DFT results

r2SCAN+rVV10 predicts that the otherwise bare (101̄0) surface of β-Si₃N₄ with 3.0 H adatoms per nm² (1.32 nm² cell) (remark: a rebuilt layer, which a real surface needn't reach) has a number of cleaved back bonds in the supercell of 3.